First-principles data

1. monoclinic CrPSeS3 (C2/m, monoclinic): r2SCAN+rVV10 conduction-band effective mass 1.20 m₀
2. monoclinic KVO2(SO4)·3H2O (P2_1, monoclinic): r2SCAN conduction-band effective mass 5.90 m₀
3. orthorhombic Ni4Nb2O9 (Pbcn, orthorhombic): r2SCAN+U conduction-band effective mass 4.90 m₀
4. trigonal PbNiMo2O8 (P-3m1, trigonal): r2SCAN+U conduction-band effective mass 2.20 m₀
5. rhombohedral Ba8RhAs3Br4 (R-3m, rhombohedral): r2SCAN+rVV10 conduction-band effective mass 1.20 m₀
6. rhombohedral LaY3Al4O12 (R32, rhombohedral): r2SCAN conduction-band effective mass 2.00 m₀
7. monoclinic BaAgCdCl6 (C2, monoclinic): r2SCAN+rVV10 conduction-band effective mass 15.00 m₀
8. triclinic AgMn(IO3)4 (P-1, triclinic): r2SCAN+rVV10 conduction-band effective mass 50.00 m₀